According to r²SCAN, a (0 0 1)-oriented surface of CrCo4 (space group #87) (3.4 Å slab) (remark: doubtful: the cells may be in different spin or electronic states, so their differences needn't come from the stated change) has a surface energy of 2.29 J/m2. According to GGA-PBEsol, VRhAs (space group #62) has a density of states within about 0.4 eV of the Fermi level of 0.752 states/eV per atom, a spin polarisation near the Fermi level of 28.01 % and a largest spin moment on one atom of 0.897 μB. At the GGA-PBEsol level, germanium incorporated on the aluminum sublattice (next to 12 Sc) in Sc5Al3 (space group #12) (1-in-12 replacement) (remark: doubtful: it relaxed to a cell whose proportions differ from the given one's by over 8%) shows a substitution energy of -0.79 eV. At the r²SCAN level, HfZr2O (space group #5) shows a volume of 17.6 Å³/atom. According to r²SCAN, zirconium incorporated on the hafnium sublattice (next to 4 C and 2 N) in Hf2NbCN2 (space group #107) (1-in-10 replacement) has a lattice constant a of 3.200 Å, a lattice constant c of 13.63 Å, a mean distance from the doped site to its 6 nearest neighbours of 2.294 Å and a change in volume per atom of 0.307 %. At the r²SCAN level, a neutral antimony monovacancy in zincblende InSb (space group #216) (supercell of 32 atoms) shows a mean outward shift of the defect site's first shell of neighbours of -0.349 Å and a largest shift of a host atom of 0.349 Å. At the r²SCAN level, Na substituting for Li in K2LiAlH6 (space group Fm-3m) (1 in 4) shows a lattice constant a of 7.833 Å, a mean distance from the doped site to its 6 nearest neighbours of 2.190 Å and a change in volume per atom of 2.741 %. At the r²SCAN level, Ca2AgCu2 (space group C2/c) shows a lattice constant a of 9.866 Å, a lattice constant b of 5.632 Å, a lattice constant c of 7.870 Å, a density of 4.933 g/cm³, a mean distance to the nearest neighbour of 2.720 Å and a β of the conventional cell of 104.0 °.